DFT results

When tetragonal ordered Cd0.5Hg0.5Se in P-4m2 is calculated with PET-OMat-S (machine-learned potential), the elastic constant C44 is 21.30 GPa, the Poisson's ratio (Hill average) is 0.347, the longitudinal speed of sound in a polycrystal is 3.099 km/s, the transverse speed of sound in a polycrystal is 1.500 km/s and the elastic Debye temperature is 160.8 K.